DFT results

GaAs (gallium(III) arsenide) (No. 216), Be substituting for Ga at the As core of the Lomer edge dislocation, Burgers vector 1/2⟨110⟩, line along ⟨110⟩, glide plane (001), core structure: 5/7 ring, one defect per 16.0 Å of line by dielectric-dependent r2SCAN hybrid on r2SCAN geometries (remark: the same calculation in r2SCAN missed its lab check in Si; includes the potential of a charged line, which depends on the cell; the crystal between the cell's cores is strongly sheared) → binding energy to the dislocation (positive if they attract, charge -1) 0.58 eV